Calculated properties

| formula | theory | remark | result |
|---|---|---|---|
| *COOH → *CO<sub>2</sub> + *H on CoSi<sub>2</sub>(111) (Si-terminated) | harmonic transition-state theory on optB88-vdW//rev-vdW-DF2 | the same calculation in rev-vdW-DF2 missed its lab check on barriers | log10 of the forward rate constant in s⁻¹ (200 °C) 4.1; log10 of the forward rate constant in s⁻¹ (300 °C) 5.7; log10 of the forward rate constant in s⁻¹ (400 °C) 6.8; log10 of the backward rate constant in s⁻¹ (300 °C, per site at unit coverages) 1.9 |
| surface step CH<sub>2</sub>CCH<sub>2</sub>* + O* → CH<sub>2</sub>CCH* + OH* on the (321) face of molybdenum | harmonic transition-state theory on r2SCAN+rVV10//rev-vdW-DF2 | the same calculation in rev-vdW-DF2 missed its lab check on barriers | log10 of the forward rate constant in s⁻¹ (200 °C, per site at unit coverages) 1.5; log10 of the forward rate constant in s⁻¹ (300 °C, per site at unit coverages) 3.5; log10 of the forward rate constant in s⁻¹ (400 °C, per site at unit coverages) 5.0; log10 of the backward rate constant in s⁻¹ (300 °C, per site at unit coverages) 3.5 |